Relaxed structures from a DFT study of Si on In's site next to a vacancy of In in InP (F-43m)

They can include metastable forms, forms that only their symmetry keeps from distorting, and reference structures, such as a clean host or a free molecule. Many lattices were held, and may come from another functional. Learned potentials proposed many of the starting structures, and made any amorphous part.

A supercell with the defect (106 In, 108 P and 1 Si atoms, charge -2), relaxed in r2SCAN:
215
Lattice="0 0 17.7201 0 17.7203 0 -17.7203 0 0" pbc="T T T"
In -2.885 2.884 0.007
In -11.843 5.86 -0.002
P -16.4 1.314 1.301
P -13.355 4.354 1.435
P -13.278 16.267 1.435
P -1.361 16.393 1.36
P -10.351 1.464 1.456
P -4.44 1.478 1.474
P -7.385 4.43 1.47
P -1.47 4.428 1.47
P -16.243 7.379 1.468
P -10.356 7.37 1.465
P -4.425 7.38 1.472
P -7.378 10.346 1.468
P -1.473 10.338 1.473
P -13.293 10.351 1.463
P -16.23 13.314 1.451
P -10.345 13.299 1.469
P -4.392 13.329 1.467
P -7.395 16.242 1.472
In -8.878 0.006 2.941
In -2.93 0.026 2.929
In -11.826 2.944 2.922
In -0.008 2.885 2.886
In -14.768 5.875 2.923
In -8.869 5.904 2.946
In -2.95 5.9 2.95
In -17.713 8.858 2.946
In -11.826 8.862 2.94
In -5.907 8.859 2.945
In -14.771 11.831 2.939
In -8.87 11.821 2.943
In -2.946 11.82 2.946
In -17.695 14.807 2.902
In -11.836 14.788 2.926
In -5.907 14.776 2.941
In -14.81 17.689 2.878
In -5.914 2.959 2.954
P -13.338 1.465 4.378
P -7.387 1.474 4.427
P -1.474 1.477 4.44
P -16.257 4.38 4.38
P -10.35 4.423 4.419
P -4.431 4.431 4.432
P -13.301 7.369 4.413
P -7.385 7.382 4.426
P -1.471 7.379 4.425
P -16.243 10.344 4.422
P -10.342 10.335 4.422
P -4.425 10.34 4.425
P -13.289 13.295 4.424
P -7.38 13.294 4.422
P -1.467 13.329 4.392
P -16.245 16.248 4.433
P -10.347 16.245 4.422
P -4.404 16.248 4.403
In -17.715 0.001 5.922
In -11.846 0.002 5.883
In -5.893 0.003 5.894
In -14.774 2.942 5.899
In -8.87 2.951 5.905
In -2.953 2.958 5.915
In -17.713 5.88 5.883
In -11.819 5.904 5.906
In -5.91 5.906 5.91
In -14.77 8.855 5.899
In -8.865 8.86 5.903
In -2.946 8.858 5.906
In -17.717 11.837 5.89
In -11.817 11.814 5.905
In -5.908 11.816 5.906
In -14.762 14.768 5.912
In -8.866 14.773 5.9
In -2.943 14.774 5.905
P -16.239 1.475 7.394
P -10.353 1.473 7.374
P -4.425 1.473 7.389
P -13.294 4.422 7.379
P -7.385 4.426 7.386
P -1.469 4.429 7.387
P -16.246 7.37 7.377
P -10.339 7.382 7.384
P -4.425 7.381 7.386
P -13.297 10.333 7.381
P -7.384 10.336 7.384
P -1.469 10.345 7.378
P -16.248 13.295 7.387
P -10.34 13.293 7.381
P -4.424 13.293 7.38
P -13.295 16.25 7.389
P -7.378 16.248 7.377
P -1.473 16.24 7.393
In -14.765 0.001 8.901
In -8.87 0 8.869
In -2.94 0.004 8.878
In -11.835 2.932 8.883
In -17.713 2.954 8.882
In -5.905 2.951 8.871
In -14.771 5.89 8.875
In -8.869 5.898 8.869
In -2.946 5.903 8.869
In -17.713 8.86 8.872
In -11.822 8.858 8.866
In -5.903 8.86 8.864
In -14.763 11.823 8.871
In -8.864 11.819 8.863
In -2.944 11.821 8.869
In -17.697 14.789 8.891
In -11.816 14.77 8.876
In -5.902 14.773 8.866
P -10.342 4.424 10.341
P -13.292 7.379 10.346
P -7.383 7.382 10.339
P -10.339 10.337 10.338
P -4.422 10.334 10.342
P -7.382 13.293 10.339
P -1.471 13.298 10.345
P -4.423 16.244 10.347
P -13.29 1.473 10.372
P -7.374 1.473 10.353
P -1.454 1.461 10.353
P -16.224 4.405 10.364
P -4.419 4.422 10.351
P -1.464 7.368 10.357
P -16.25 10.356 10.359
P -13.307 13.305 10.353
P -16.236 16.244 10.371
P -10.354 16.261 10.354
In -5.884 0.002 11.845
In -8.884 2.932 11.834
In -2.921 2.943 11.826
In -17.718 5.858 11.845
In -11.839 5.874 11.839
In -5.905 5.904 11.818
In -14.768 8.862 11.827
In -8.866 8.858 11.821
In -2.939 8.861 11.825
In -11.815 11.83 11.815
In -5.906 11.814 11.816
In -8.878 14.77 11.815
In -2.928 14.787 11.835
In -17.603 0.099 11.897
In -14.852 2.842 11.915
In -17.693 11.876 11.862
In -14.667 14.874 11.909
In -11.916 17.633 11.914
P -10.374 1.474 13.29
P -4.378 1.465 13.337
P -13.293 4.384 13.294
P -7.379 4.422 13.293
P -16.24 7.369 13.299
P -10.346 7.38 13.292
P -4.413 7.369 13.301
P -7.382 10.335 13.297
P -1.464 10.35 13.293
P -13.303 10.359 13.302
P -10.357 13.309 13.307
P -4.426 13.296 13.288
P -16.248 13.391 13.339
P -7.391 16.25 13.295
P -1.437 16.265 13.277
P -1.432 4.35 13.358
P -16.007 1.233 13.491
P -13.499 16.451 13.489
In -17.565 2.782 14.72
In -11.914 14.879 14.663
In -8.902 0.003 14.764
In -5.899 2.942 14.773
In -14.762 5.858 14.763
In -8.872 5.893 14.771
In -2.923 5.874 14.766
In -17.708 8.861 14.765
In -11.828 8.862 14.768
In -5.898 8.857 14.767
In -8.872 11.827 14.762
In -2.941 11.83 14.769
In -14.777 11.873 14.775
In -5.913 14.77 14.761
In -2.878 17.69 14.81
In -11.91 2.848 14.855
In -17.668 14.924 14.881
P -13.486 1.245 16.012
P -7.395 1.477 16.239
P -16.244 4.388 16.244
P -10.359 4.411 16.226
P -13.298 7.369 16.241
P -7.376 7.373 16.246
P -1.469 7.379 16.242
P -16.239 10.348 16.239
P -4.423 10.345 16.243
P -10.36 10.358 16.249
P -7.388 13.297 16.247
P -1.452 13.312 16.23
P -13.341 13.393 16.244
P -10.375 16.247 16.234
P -4.433 16.249 16.246
P -4.38 4.38 16.257
P -16.321 16.589 16.316
P -1.3 1.313 16.401
In -11.896 0.104 17.606
In -14.718 2.788 17.569
In -5.923 0.002 17.715
In -8.88 2.955 17.714
In -17.699 5.885 17.697
In -5.882 5.881 17.712
In -14.766 8.862 17.708
In -8.873 8.863 17.713
In -2.946 8.859 17.712
In -17.716 11.826 17.716
In -5.891 11.839 17.716
In -11.863 11.878 17.691
In -8.894 14.791 17.694
In -2.903 14.806 17.693
In -14.882 14.927 17.664
Si -17.709 17.647 17.709
